First-principles data

compound & space group & case & theory & result \\
\hline
Cu$_{7}$Pb & Fm$\bar{3}$m, No. 225 & - & rSCAN & ΔE$_{f}$ 0.19 eV per atom \\
AgAl$_{4}$Ni$_{3}$ & P$\bar{4}$m2, No. 115 & - & MACE-MPA-0 (machine-learned potential) & C$_{44}$ 68.65 GPa; Poisson's ratio ν$_{H}$ in the Hill approximation 0.332 \\
H$_{4}$Si & I$\bar{4}$3m, No. 217 & - & LDA & calculated direct gap E$_{g}$,dir 6.238 eV \\
Al$_{2}$As$_{3}$B$_{3}$Sb$_{2}$ & Imm2, No. 44 & uniaxial strain ∥ [010]: +1% & PET-OMat-S (machine-learned potential) & atomic volume 19.6 A^3/atom \\
Rb2PdPtO4 & Amm2 & +2.4% biaxial strain in the (100) plane, other dimensions held & OFR2 & density of electronic states g(E) within roughly 0.2 eV on either side of the Fermi level 0.781 states/eV per atom \\
MnCo & Pm-3m & +1.5% uniaxial strain along [001] & LDA & local orbital moment on the most magnetic species 0.029 μ_B; energy difference ΔE with respect to the unstrained lattice 1.550 meV/atom; uniaxial tensile stress (negative in compression) 3.114 GPa \\
Fe$_{4}$Ge$_{4}$ScSr & C2/m, No. 12 & - & MACE-MPA-0 (machine-learned potential) & Voigt–Reuss–Hill shear modulus 39.31 GPa; polycrystalline Young's modulus (Hill) 100.5 GPa; Poisson's ratio ν$_{H}$ in the Hill approximation 0.279; polycrystalline P-wave velocity 4.430 km/s; transverse sound velocity v$_{t}$ of the polycrystalline aggregate 2.453 km/s; Debye characteristic temperature from elastic data 320.0 K \\
RhAgCu5Al & Pmm2 & +3.38% shear strain between [010] and [001] & r2SCAN & calculated energy band gap 0.00 eV \\
CsI$_{6}$RbSn & P4$_{2}$/mmc, No. 131 & - & LDA & atomic volume 40.3 A^3/atom \\
IrSi & Pmmn, No. 59 & lattice fixed to that of NiSi & r2SCAN & mean NN distance 2.227 Å; average distance from the Ir site to its 10 nearest neighbors 2.504 Å \\
Bi2Sb2STe5 & R3m & - & LDA & orientationally averaged effective hole mass (harmonic average) 0.195 m₀ \\
Ag$_{3}$Mg$_{5}$ & Cmmm, No. 65 & - & r2SCAN & atomic volume 18.7 A^3/atom \\